Within r2SCAN, the Sn-for-In substitution in the near-interface region of an a-Al₂O₃/bixbyite In₂O₃(001) stack (6.6 Å into the bixbyite In2O3 from interface 1) (remark: one site in one model; shallow levels aren't counted) is found to have a q (stable for all EF in the bixbyite In₂O₃ gap) of 1 e.